DFT results

Within LDA on PBEsol geometries, randomly distributed substitutional S on Ru sites in Ru (ruthenium) (No. 194) (6.2 defects per 100 lattice sites) is found to have a Fermi-level DOS per atom of 0.86 states/(eV atom).

Within DFT-PBEsol, V randomly substituted for W in W (tungsten) (No. 229) (6.0 defects per 100 lattice sites) is found to have a Fermi-level DOS per atom of 0.43 states/(eV atom).

A free-standing [110] NW (diameter 1.01 nm) of ScAl (No. 221) (Al₁₀Sc₁₀ per period, 20 atoms in total) was studied in DFT-r2SCAN (remark: magnetic here, unlike the bulk, perhaps spuriously), where its N(EF) (with broadening, EF within the gap) equals 0.108 states/(eV atom).

Randomly distributed substitutional In on Al sites in CuAl₂ (copper dialuminide) (No. 140) (9% of Al sites, equivalent to 6.2 per 100 total lattice sites) was studied in r2SCAN on PBEsol geometries, where its Fermi-level DOS per atom equals 0.31 states/(eV atom).

Within PBEsol on rescaled r2SCAN geometries, a free-standing [110] NW (diameter 1.05 nm) of HfN (hafnium nitride) (No. 225) (Hf₁₂N₁₂ per period, 24 atoms in total) (remark: another spin state competes) is found to have a Fermi-level DOS per atom of 0.186 states/(eV atom).

Within r2SCAN on PBEsol geometries, randomly distributed substitutional F on Rh sites in Rh (rhodium) (No. 225) (2.9 defects per 100 lattice sites) (remark: many defects may have changed form on relaxing) is found to have a Fermi-level DOS per atom of 1.2 states/(eV atom).

Randomly distributed substitutional Mg on Al sites in Al (aluminum) (No. 225) (25.0 defects per 100 lattice sites) was studied in DFT-PBEsol, where its Fermi-level DOS per atom equals 0.41 states/(eV atom).

Within DFT-r2SCAN, an unsupported (111) film with a thickness of 0.87 nm, made of TiSi₂ (titanium disilicide) (No. 70) (cell setting a shortest and c longest, 14 layers thick, Si termination top and bottom with the cut 0.28 Å above the next Si layer, ordered adsorbed F at 4.4 nm⁻² on the top side only) is found to have an electronic density of states D(EF) per atom of the conducting material of 0.356 states/(eV atom).

Atomic site-swapping disorder in RuAl (ruthenium aluminide) (No. 221) (Bragg–Williams order parameter 0.91, with 1 for perfect order and 0 for complete disorder, initialized ferromagnetically) was studied in LDA on PBEsol geometries, where its Fermi-level DOS per atom equals 0.73 states/(eV atom) and its total energy per atom referenced to the perfect lattice equals 0.052 eV per atom.